Computed values

Mg3Sc12Zr [P4/mmm, No. 123], Sc-site Cd (CdSc) (site 2 of 5), site fraction 1/24; GGA-PBEsol; near-Fermi-level density of states (DOS, window half-width ≈ 0.4 eV) 1.614 states/eV per atom
Ir [C2/m, No. 12], neutral monovacancy (VIr) (site 1 of 2), 27-atom host supercell; r²SCAN; near-Fermi-level density of states (DOS, window half-width ≈ 0.4 eV) 1.040 states/eV per atom
Nb7Ru6B8 [P6/m], Al substituting for B (6-fold site), 1 in 16; r²SCAN; near-Fermi-level density of states (DOS, window half-width ≈ 0.4 eV) 0.402 states/eV per atom
CoNi2Si3 [P4/mmm]; WC; near-Fermi-level density of states (DOS, window half-width ≈ 0.4 eV) 0.460 states/eV per atom
RuTi2 [I4/mmm, No. 139], Ti-site vanadium, site fraction 1/18; HSE; near-Fermi-level density of states (DOS, window half-width ≈ 0.4 eV) 0.686 states/eV per atom
TaNb6 [I4/mmm], neutral Ta vacancy, 35-atom cell; HSE; near-Fermi-level density of states (DOS, window half-width ≈ 0.4 eV) 1.127 states/eV per atom
AlZn [P4/nmm, No. 129], neutral Zn antisite on the Al site (ZnAl), 32-atom host supercell; optB88-vdW (remark: doubtful); near-Fermi-level density of states (DOS, window half-width ≈ 0.4 eV) 0.336 states/eV per atom
Ge3Mo12Pt [Pmmm, No. 47], Ge-site Ga (GaGe) (site 2 of 2), site fraction 1/6; r²SCAN; near-Fermi-level density of states (DOS, window half-width ≈ 0.4 eV) 0.507 states/eV per atom
TaWSi [Pnma], neutral Ta-on-Si antisite, 24-atom cell; GGA-PBEsol; near-Fermi-level density of states (DOS, window half-width ≈ 0.4 eV) 0.564 states/eV per atom
Ga4Mg7 [P-6m2, No. 187], neutral interstitial Mg (Mg_i), 33-atom host supercell; HSE; near-Fermi-level density of states (DOS, window half-width ≈ 0.4 eV) 0.272 states/eV per atom
CuAl2-type AgIn2, Ag-site Ta (TaAg), site fraction 1/8; HISS; near-Fermi-level density of states (DOS, window half-width ≈ 0.4 eV) 0.394 states/eV per atom
C2P2Ti3V [P3m1, No. 156], vanadium-site W (W_V), site fraction 1/4; rev-vdW-DF2; near-Fermi-level density of states (DOS, window half-width ≈ 0.4 eV) 0.421 states/eV per atom
Al3IrNiPdZr3 [P-6, No. 174]; LAK; near-Fermi-level density of states (DOS, window half-width ≈ 0.4 eV) 0.413 states/eV per atom; mixing energy relative to Zr3Ir2PdAl3 and Zr3Ni2PdAl3 in the P-62m structure -7.529 meV per atom
AuCu2Sn [Amm2], Li substituting for Cu (site 2 of 3), 12.5% Li; LDA; near-Fermi-level density of states (DOS, window half-width ≈ 0.4 eV) 0.285 states/eV per atom
GePRu2Sr [I4mm, No. 107], Ru-site Pd (PdRu), site fraction 1/10; GGA-PBEsol; near-Fermi-level density of states (DOS, window half-width ≈ 0.4 eV) 0.383 states/eV per atom
InMg5 [Cmmm, No. 65], neutral Mg vacancy (VMg) (site 3 of 3), 36-atom host supercell; GGA-PBEsol; near-Fermi-level density of states (DOS, window half-width ≈ 0.4 eV) 0.452 states/eV per atom
Nb2Se8TaW [Pmm2, No. 25], neutral W antisite on the Ta site (WTa), 48-atom host supercell; rVV10; near-Fermi-level density of states (DOS, window half-width ≈ 0.4 eV) 0.562 states/eV per atom
Pt3Se5Te5V2 [P1, No. 1], neutral interstitial Pt (Pt_i), 30-atom host supercell; r²SCAN+rVV10; near-Fermi-level density of states (DOS, window half-width ≈ 0.4 eV) 0.330 states/eV per atom; near-EF spin polarization 28.97 %; net spin magnetic moment per cell 5.912 μ_B; largest single-site spin moment (m_max) 1.628 μ_B
Hf2S8SnTa [P3m1, No. 156]; TASK; near-Fermi-level density of states (DOS, window half-width ≈ 0.4 eV) 0.166 states/eV per atom
S8Ta2VW [Pmm2, No. 25], S-site P (P_S) (next to 1 Ta and 2 V), site fraction 1/16; r²SCAN+D3(BJ); near-Fermi-level density of states (DOS, window half-width ≈ 0.4 eV) 0.344 states/eV per atom; near-EF spin polarization 12.54 %; net spin magnetic moment per cell 2.991 μ_B; largest single-site spin moment (m_max) 1.137 μ_B
Al8Cu2MoNb [P312, No. 149]; r²SCAN; near-Fermi-level density of states (DOS, window half-width ≈ 0.4 eV) 0.569 states/eV per atom
AuCuPt4 [P4/mmm, No. 123]; HSE; near-Fermi-level density of states (DOS, window half-width ≈ 0.4 eV) 0.759 states/eV per atom
Ba2CuGa3Ge4 [P-4m2, No. 115], neutral H in an interstitial position (H_i), 30-atom host supercell; r²SCAN; near-Fermi-level density of states (DOS, window half-width ≈ 0.4 eV) 0.271 states/eV per atom
CoIrLaSi2 [I-4m2, No. 119]; GGA-PBEsol; near-Fermi-level density of states (DOS, window half-width ≈ 0.4 eV) 0.574 states/eV per atom